Computed values

[WC] TaSiGe2 (space group P-4m2) (remark: doubtful: it includes the strain energy of another functional's geometry): mixing enthalpy with respect to F-43m SiGe and F-43m TaGe = 151.6 meV atom⁻¹